interstitial N near the interface of SiO2 on Si3N4, 1.7 Å into the amorphous SiO2 from interface 1, bonded to 3 Si at charge +1, bonded to 2 Si at charge -3 by HISS (remark: one site in one model; a metastable level in HSE06; includes a wider rearrangement of the stack; the defect moves or rebonds away from this site; not converged with the cell's size; its depth differs with its charge; the same calculation in HSE06 missed its lab check) => thermodynamic charge-state transition energy (-1/-2) measured from the valence band top of amorphous Si$_{3}$N$_{4}$ 2.21 eV, thermodynamic charge-state transition energy (-2/-3) measured from the valence band top of amorphous Si$_{3}$N$_{4}$ 2.35 eV